Computed values

compound, symmetry, case, theory, result
NiPd2Sn4, "R-3m, #166", "Sb incorporated on the Sn sublattice (Sb_Sn) (7-fold site), 1 in 16", DFT (r2SCAN), lattice parameter along the a axis 4.223 Å; c-axis length 27.59 Å; mean dopant–neighbour distance over the 7 closest atoms 2.869 Å; volumetric strain based on volume per atom 0.314 %
Al3GaSb3As, R3m, "Sn substituting for Sb, 8.33% Sn", DFT (r2SCAN), lattice parameter along the a axis 8.561 Å; c-axis length 10.47 Å; mean dopant–neighbour distance over the 4 closest atoms 2.629 Å; volumetric strain based on volume per atom 0.081 %